First-principles data

SrPbSe2 (space group P4/mmm) / r2SCAN0 / calculated direct band gap 2.184 eV
3R-AgAlO$_2$ / r²SCAN / softest optical mode frequency at q = 0 (negative if unstable) 95.73 cm-1 / average lattice thermal conductivity at room temperature 43.82 W/(m·K) / basal-plane (⊥ c) lattice thermal conductivity at room temperature 46.11 W/(m·K) / phonon thermal conductivity along the c-axis at room temperature 39.24 W/(m·K) / direction-averaged lattice contribution to the thermal conductivity at room temperature with every element isotopically pure 44.34 W/(m·K)
La2Rh6BC (space group Fm-3m) / r²SCAN / softest optical mode frequency at q = 0 (negative if unstable) 76.09 cm-1
Rb$_2$CrF$_5$ (space group P4/mmm), (001) biaxial strain, ε = +1.5% / PBEsol+DMFT / max. long-lived d moment (PM state) 2.924 Bohr magnetons / largest instantaneous d-shell magnetic moment 3.007 Bohr magnetons
CaGaAlSe2S2 (space group P21), +0.8% biaxial strain in the (010) plane / r²SCAN / static dielectric constant 9.5
Ba$_2$LaHfO$_6$ (space group C2/m) / HSE (remark: doubtful: a missing or small moment may come from starting with too little spin, or none) / calculated band gap 0.00 eV
Nb$_3$V$_2$Cr (space group Cmmm) / r2SCAN-L / mean density of states in a window of roughly ±0.4 eV centred on E$_F$ 1.442 states/eV per atom
rutile SnO$_2$ / GGA-PBEsol (remark: without LO-TO splitting) / highest-frequency Γ mode without LO–TO splitting 733 cm-1 [experiment: highest zone-centre phonon = 782 cm⁻¹ (rutile, single crystal, B2g, Raman active)]
InMnGaF$_6$ (space group P312) / r2SCAN+rVV10 / calculated band gap 2.99 eV
YVB$_4$ (space group P6/mmm) / HSE / mean density of states in a window of roughly ±0.2 eV centred on E$_F$ 0.156 states/eV per atom
In$_2$Al$_2$P$_3$As (space group R3m), (0001) biaxial strain, ε = -1.5% / GFN1-xTB (tight binding) / softest optical mode frequency at q = 0 (negative if unstable) 19.81 cm-1
WNi$_3$In$_2$ (space group P4/mmm) / MS0 / V/N 14.2 Å³ per atom
MgZr$_3$N (space group Pmmm), 12 GPa / GGA-PBEsol / softest optical mode frequency at q = 0 (negative if unstable) 138.1 cm-1
BiSb5WO12 (space group P1) / r²SCAN / heat of formation -1.57 eV atom⁻¹
MgHg2Cd2S5 (space group Imm2) / r²SCAN / V/N 25.1 Å³ per atom
V$_3$GaO$_6$ (space group R3), with the lattice vectors of ScV$_3$O$_6$ / r²SCAN / mean nearest-neighbour distance 1.976 Å / mean bond length between the Ga site and its 6 nearest neighbours 2.042 Å